Lu2RhAl4Si2 (space group I4/mmm), species: O2 by r2SCAN -> negative of the reaction energy for O2 uptake 10.83 eV per molecule, first-step gravimetric O2 capacity 12.2 %
Zr3ZnN (space group Cmcm), species: O2 by r2SCAN -> negative of the reaction energy for O2 uptake 10.91 eV per molecule, first-step gravimetric O2 capacity 6.0 %